transition-state theory on HSE06-D3(BJ)//r²SCAN+rVV10 run on Ge(100)(2×1) with two H atoms per dimer (one on each Ge), etch step (*Ge)2(*GeH)GeF + HF(g) + H2O(g) → (*Ge)2GeF2 + *GeH2 + H2O(g) (HF breaking the Ge-Ge dimer bond, with H2O as the proton's relay), computational cell spanning 1.28 nm² in the surface plane (remark: r2SCAN+rVV10 missed its lab check on barriers) finished: log10 of the rate constant of crossing the barrier in s⁻¹ (from the adsorbed state, 25 °C) = -10.0, log10 of the rate constant of crossing the barrier in s⁻¹ (from the adsorbed state, 250 °C) = -0.8, log10 of the rate constant of crossing the barrier in s⁻¹ (from the adsorbed state, 600 °C) = 4.0
transition-state theory on HSE06-D3(BJ)//r²SCAN+rVV10 run on otherwise clean Si0.5Ge0.5(001)(2×1) of an unrelaxed epilayer lattice-locked to silicon, −2.0% biaxial strain, reaction BH2* → BH* + H* (decomposition of an adsorbed fragment; the group's H moves to a surface Si atom that is three or more bonds from its site, and its B atom bonds to a surface Si atom that is two bonds from its site) at the two atoms of one dimer (Si-BH2 and Si-H), cell cross-section 2.36 nm² parallel to the surface (remark: r2SCAN+rVV10 missed its lab check on barriers; a state with two lone dangling bonds may have a lower, spin-polarized form; one random arrangement of the alloy; the surface rearranged as it relaxed) finished: log10 of the rate constant of crossing the barrier in s⁻¹ (400 °C) = -3.5, log10 of the rate constant of crossing the barrier in s⁻¹ (600 °C) = 0.5, log10 of the rate constant of crossing the barrier in s⁻¹ (800 °C) = 3.0, log10 of the rate constant of crossing the barrier in s⁻¹ (1000 °C) = 4.7
transition-state theory on HSE06-D3(BJ)//r²SCAN+rVV10 run on otherwise adsorbate-free Si(001)-(2×1), reaction AsH* → As* + H* (decomposition of an adsorbed fragment; the group's H moves to a surface Si atom that is three or more bonds from its site) bridging neighbouring atoms of two dimers in one row (Si and Si), cell cross-section 2.36 nm² parallel to the surface (remark: r2SCAN+rVV10 missed its lab check on barriers; the path was followed in a higher electronic state; the reference surface relaxed to a lower form) finished: log10 of the rate constant of crossing the barrier in s⁻¹ (400 °C) = 1.8, log10 of the rate constant of crossing the barrier in s⁻¹ (600 °C) = 4.5, log10 of the rate constant of crossing the barrier in s⁻¹ (800 °C) = 6.1, log10 of the rate constant of crossing the barrier in s⁻¹ (1000 °C) = 7.3
transition-state theory on rev-vdW-DF2//r²SCAN+rVV10 run on α-cristobalite SiO2(101) with 4.9 single silanols per nm², reaction O-SiCl3* + H2O + H2O → O-SiCl2(OH)* + HCl + H2O (co-reactant's ligand exchange; following O-H* + SiCl4 → O-SiCl3* + HCl; the grafted Si is bonded to one O of the surface), 1.63 nm² cell (remark: r2SCAN+rVV10 missed its lab check on barriers; a higher saddle may lie on the way; the products lie above the transition state) finished: log10 of the rate constant of crossing the barrier in s⁻¹ (from the adsorbed state, 100 °C) = 4.2, log10 of the rate constant of crossing the barrier in s⁻¹ (from the adsorbed state, 200 °C) = 5.7, log10 of the rate constant of crossing the barrier in s⁻¹ (from the adsorbed state, 300 °C) = 6.7, log10 of the rate constant of crossing the barrier in s⁻¹ (from the adsorbed state, 400 °C) = 7.4
transition-state theory on RPBE//r²SCAN+rVV10 run on otherwise adsorbate-free Si(001) 2×1 surface with one Sb atom in the subsurface directly under the adsorption site, reaction Cl* + H* → HCl(g) (recombinative desorption) at neighbouring atoms of two dimers in one row (Si-Cl and Si-H), cell cross-section 2.36 nm² parallel to the surface (remark: r2SCAN+rVV10 missed its lab check on barriers; the products lie above the transition state; the saddle may be that of another motion) finished: log10 of the rate constant of crossing the barrier in s⁻¹ (400 °C) = -3.2, log10 of the rate constant of crossing the barrier in s⁻¹ (600 °C) = 0.7, log10 of the rate constant of crossing the barrier in s⁻¹ (800 °C) = 3.1, log10 of the rate constant of crossing the barrier in s⁻¹ (1000 °C) = 4.8
transition-state theory on RPBE//r²SCAN+rVV10 run on amorphous Si3N4 with F and NH surface densities of 4.3 and 4.3 nm⁻², respectively, etch step (*N)SiF3 + HF(g) + NH3(g) → *NH + NH3(g) + SiF4(g) (HF breaking the last Si-N back bond, with NH3 as the proton's relay; once the site has reacted with 2 HF), Si site, reactant r(Si-F) = 1.57, 1.58, 1.58 Å and r(Si-N) = 1.67 Å, rupture of the 1.67 Å bond, A_cell = 1.16 nm² (remark: r2SCAN+rVV10 missed its lab check on barriers; its edge-sharing tetrahedra may be unusually reactive; one patch of a glass that a learned potential made; one site of one small amorphous model; the products lie above the transition state; the surface is metastable, as it has a lower form) finished: log10 of the rate constant of crossing the barrier in s⁻¹ (from the adsorbed state, 25 °C) = -3.5, log10 of the rate constant of crossing the barrier in s⁻¹ (from the adsorbed state, 250 °C) = 2.7, log10 of the rate constant of crossing the barrier in s⁻¹ (from the adsorbed state, 600 °C) = 6.0
transition-state theory on ωB97M-V//r²SCAN+rVV10 run on amorphous InGaZnO4 surface with an OH density of 6.9 nm⁻², reaction O-Ga(NMe2)2* + H2O → O-Ga(NMe2)(OH)* + HNMe2 (co-reactant's ligand exchange; following O-H* + Ga(NMe2)3 → O-Ga(NMe2)2* + HNMe2; the grafted Ga is bonded to one O and one OH of the surface), cell cross-section 1.16 nm² parallel to the surface (remark: r2SCAN+rVV10 missed its lab check on barriers; a higher saddle may lie on the way; a lower path may exist; one patch of a glass that a learned potential made) finished: log10 of the rate constant of crossing the barrier in s⁻¹ (from the adsorbed state, 300 °C) = 6.7, log10 of the rate constant of crossing the barrier in s⁻¹ (from the adsorbed state, 400 °C) = 7.6
transition-state theory on RPBE//r²SCAN+rVV10 run on amorphous HfO2 with 6.7 OH per nm², reaction O-H* + AlCl3 → O-AlCl2* + HCl (first ligand exchange), 1.19 nm² cell (remark: r2SCAN+rVV10 missed its lab check on barriers; a higher saddle may lie on the way; a more strongly bound state lies off this path; one patch of a glass that a learned potential made; the products lie above the transition state) finished: log10 of the rate constant of crossing the barrier in s⁻¹ (from the adsorbed state, 100 °C) = -2.1, log10 of the rate constant of crossing the barrier in s⁻¹ (from the adsorbed state, 200 °C) = 1.0, log10 of the rate constant of crossing the barrier in s⁻¹ (from the adsorbed state, 300 °C) = 3.0, log10 of the rate constant of crossing the barrier in s⁻¹ (from the adsorbed state, 400 °C) = 4.4
transition-state theory on RPBE//r²SCAN+rVV10 run on bixbyite-structure In2O3(111) surface hydroxylated with 3.4 bridge-bonded OH per nm², reaction O-ZnEt* + H2O → O-Zn(OH)* + C2H6 (co-reactant's ligand exchange; following O-H* + ZnEt2 → O-ZnEt* + C2H6; the grafted Zn is bonded to one O and one OH of the surface), cell cross-section 1.78 nm² parallel to the surface (remark: r2SCAN+rVV10 missed its lab check on barriers) finished: log10 of the rate constant of crossing the barrier in s⁻¹ (from the adsorbed state, 300 °C) = -0.2, log10 of the rate constant of crossing the barrier in s⁻¹ (from the adsorbed state, 400 °C) = 1.8
transition-state theory on HSE06-D3(BJ)//r²SCAN+rVV10 with a CCSD(T) cluster correction run on otherwise H-terminated Si(001)-(2×1), reaction Si2H6(g) → SiH3* + SiH3* (dissociative adsorption; SiH3 goes to the Si atom and SiH3 to the Sn atom) at the two atoms of one dimer (bare Si and bare Sn), cell cross-section 2.36 nm² parallel to the surface (remark: r2SCAN+rVV10 missed its lab check on barriers; one fragment hasn't reached its own site) finished: log10 of the rate constant of crossing the barrier in s⁻¹ (from the adsorbed state, 800 °C) = 9.7, log10 of the rate constant of crossing the barrier in s⁻¹ (from the adsorbed state, 1000 °C) = 10.1
transition-state theory on rev-vdW-DF2//r²SCAN+rVV10 run on Re(0001) with 1.0 F per nm² on its terrace, etch step *Re + *F → ReF(g) (the Re is an adatom, and takes F from the terrace), 1.05 nm² cell (remark: not checked against measurements; a higher saddle may lie on the way; the products lie above the transition state) finished: log10 of the rate constant of crossing the barrier in s⁻¹ (25 °C) = 7.6, log10 of the rate constant of crossing the barrier in s⁻¹ (250 °C) = 9.8, log10 of the rate constant of crossing the barrier in s⁻¹ (600 °C) = 11.0